Hf₂O₆Ti (P4₂/mnm), zirconium on the titanium site (Zr_Ti), 1 in 4 / HISS+SOC / calculated max. energy gap near EF 5.203 eV / calculated energy of the lowest unoccupied state relative to the highest occupied state 5.203 eV
Li₄SSe (P4/mmm), neutral vacancy on the sulfur sublattice (V_S), 48-atom cell / rSCAN / calculated max. energy gap near EF 1.981 eV / calculated energy of the lowest unoccupied state relative to the highest occupied state 1.301 eV